First-principles data

C1 Hf1 N1 Nb1 [R3m], (11-20) facet, 9.6 Å thin film
functional: PET-OMat-S (machine-learned potential)
surface energy: 2.64 J/m²

Co2 Hf1 Sb2 Ti1 [R3m], (11-20) facet, 6.3 Å thin film
functional: GGA-PBEsol
surface energy: 2.02 J/m²

HfTaC2 [R-3m], (10-10) surface, 5.5 Å film
functional: GGA-PBE
remark: doubtful: it includes the strain energy of another functional's geometry
surface energy: 3.79 J/m²

rock-salt tin telluride [Fm-3m], (001) facet, 6.3 Å thin film
functional: LDA+SOC
remark: doubtful: it includes the strain energy of another functional's geometry
surface energy: 0.26 J/m²

Al2 As1 In2 N3 [Cm], (010) facet, 5.3 Å thin film
functional: GGA-PBEsol
surface energy: 1.07 J/m²

Fe2 La1 P2 [I4/mmm], (101) facet, 3.6 Å thin film
functional: GGA-PBE
remark: doubtful
surface energy: 1.65 J/m²

cesium oxide [R-3m], (11-20) facet, 10.7 Å thin film
functional: GGA-PBE
surface energy: 0.15 J/m²

CsCl-type ScAg, (110) facet, 7.3 Å thin film
functional: r2SCAN+rVV10
remark: doubtful: it includes the strain energy of another functional's geometry
surface energy: 1.42 J/m²

tetragonal tungsten disilicide, (001) facet, 11.7 Å thin film
functional: GGA-PBE
surface energy: 2.50 J/m²

Al4 As2 In1 P3 [R3m], (11-20) facet, 4.0 Å thin film
functional: PET-OMat-S (machine-learned potential)
surface energy: 0.58 J/m²

CoPtGe2 [Pmn21], (100) surface, 7.2 Å film
functional: MACE-MPA-0 (machine-learned potential)
surface energy: 1.39 J/m²

Au1 Cu3 Sn4 [P-3m1], (10-10) facet, 11.0 Å thin film
functional: GGA-PBE
surface energy: 0.68 J/m²

zirconium titanate [P21], (100) facet, 9.9 Å thin film
functional: GGA-PBEsol
remark: doubtful: it includes the strain energy of another functional's geometry
surface energy: 1.28 J/m²

C5 Mo6 [C2/m], (110) facet, 13.3 Å thin film
functional: GGA-PBE
surface energy: 1.87 J/m²

Ge1 Sn1 [P63/mmc], (10-10) facet, 14.2 Å thin film
functional: PET-OMat-S (machine-learned potential)
surface energy: 0.37 J/m²

W4Mo [R-3m], (0001) surface, 9.1 Å film
functional: PW91
remark: doubtful: it includes the strain energy of another functional's geometry
surface energy: 3.45 J/m²